Computed values

PET-OMat-S (machine-learned potential) run on BCoNi (space group Fdd2) (remark: without LO-TO splitting) finished: highest Γ-point phonon frequency = 685 cm⁻¹
DFT-PBEsol run on HfMgO6Y2 (space group P21/c) (remark: without LO-TO splitting) finished: highest Γ-point phonon frequency = 685 cm⁻¹
DFT-PBEsol run on Au2GaMg3Y3 (space group P-62m) (remark: without LO-TO splitting) finished: highest Γ-point phonon frequency = 258 cm⁻¹
PET-MAD-S 1.6+D3(BJ) (machine-learned potential) run on Ac2H4S2Sr (space group I4/mmm) (remark: without LO-TO splitting) finished: highest Γ-point phonon frequency = 1052 cm⁻¹
DFT-PBEsol run on AuInLa3Mg2Pt2 (space group Amm2) (remark: without LO-TO splitting) finished: highest Γ-point phonon frequency = 253 cm⁻¹
EAM (force field) run on Mg2PdAu8 (space group C2/m) (remark: without LO-TO splitting) finished: highest Γ-point phonon frequency = 303 cm⁻¹
MACE-MPA-0 (machine-learned potential) run on O6Rh2Sr (space group P-31m) (remark: without LO-TO splitting) finished: highest Γ-point phonon frequency = 572 cm⁻¹
PET-OMat-S (machine-learned potential) run on Au2BaBiIn (space group I-4m2) (remark: without LO-TO splitting) finished: highest Γ-point phonon frequency = 112 cm⁻¹
DFT-PBEsol run on In8Se (space group I4/mmm) (remark: without LO-TO splitting) finished: highest Γ-point phonon frequency = 100 cm⁻¹
DFT-PBEsol run on RbKSe5 (space group Cm) (remark: without LO-TO splitting) finished: highest Γ-point phonon frequency = 242 cm⁻¹
PET-OMAD-S (machine-learned potential) run on Sr2CaAu (space group Pnma) (remark: without LO-TO splitting) finished: highest Γ-point phonon frequency = 175 cm⁻¹
EAM (force field) run on Fe5Ni7 (space group C2/m) (remark: without LO-TO splitting) finished: highest Γ-point phonon frequency = 309 cm⁻¹
Stillinger-Weber (force field) run on HgS3Zn2 (space group R3m) (remark: without LO-TO splitting) finished: highest Γ-point phonon frequency = 456 cm⁻¹
PET-MAD-S 1.6 (machine-learned potential) run on LuS3Y (space group Cmcm) (remark: without LO-TO splitting) finished: highest Γ-point phonon frequency = 350 cm⁻¹
MACE-MPA-0 (machine-learned potential) run on Au4Ni (space group I4/m) (remark: without LO-TO splitting) finished: highest Γ-point phonon frequency = 141 cm⁻¹
PET-OMat-S (machine-learned potential) run on RuSiZn2 (space group P63/mmc) (remark: without LO-TO splitting) finished: highest Γ-point phonon frequency = 409 cm⁻¹